AgAuSiSe3 [Cc]; r2SCAN; magnetic moment per atom: 0.00 μB per atom
Nb2BC [Cmcm]; r2SCAN; magnetic moment per atom: 0.00 μB per atom
ScNb3O6 [P6322]; SCAN; magnetic moment per atom: 0.00 μB per atom
IrOs2Te6 [Pbca]; r2SCAN; magnetic moment per atom: 0.00 μB per atom
Rb2CdZn2Se4 [Ibam]; r2SCAN; magnetic moment per atom: 0.00 μB per atom
Mn8FeGe7N16 [P-4]; r2SCAN; magnetic moment per atom: 0.12 μB per atom
Li4CdP2 [Cc]; r2SCAN+rVV10; magnetic moment per atom: 0.00 μB per atom
CaCu2O4 [Pbcm]; r2SCAN+U; magnetic moment per atom: 0.00 μB per atom
Ca2SmTaO6 [P21]; r2SCAN (remark: 4f moments left out); magnetic moment per atom: 0.00 μB per atom
HfGeTe [P4/nmm]; r2SCAN; magnetic moment per atom: 0.00 μB per atom
hafnium titanate [P21]; r2SCAN; magnetic moment per atom: 0.00 μB per atom
Ni2ThSe4 [I41/a]; r2SCAN; magnetic moment per atom: 0.00 μB per atom
Zr2TiO3 [P-62m]; r2SCAN+U (remark: the magnetic order is undecided); magnetic moment per atom: 0.00 μB per atom
TiCuAu3 [Cm]; r2SCAN (remark: the magnetic order is undecided); magnetic moment per atom: 0.00 μB per atom
cubic tin monophosphide; r2SCAN; magnetic moment per atom: 0.00 μB per atom
Nb3Be2Ge2 [Immm]; PBEsol; magnetic moment per atom: 0.00 μB per atom
K2GaAlSn4 [Cc]; r2SCAN; magnetic moment per atom: 0.00 μB per atom
Cu6GeSi [Fm-3m]; r2SCAN; magnetic moment per atom: 0.00 μB per atom
tungsten(IV) oxide [Pbcn]; HSE06; magnetic moment per atom: 0.00 μB per atom
Cs2Rb8Cr11Te16 [P1]; r2SCAN; magnetic moment per atom: 0.11 μB per atom
Sr3Hg4CdO8 [R-3m]; r2SCAN; magnetic moment per atom: 0.00 μB per atom
Ta2Tc5Ge2 [P3m1]; r2SCAN; magnetic moment per atom: 0.00 μB per atom
Be2AlF7 [C2]; r2SCAN; magnetic moment per atom: 0.00 μB per atom
Co2Ni13 [P-1]; r2SCAN; magnetic moment per atom: 0.87 μB per atom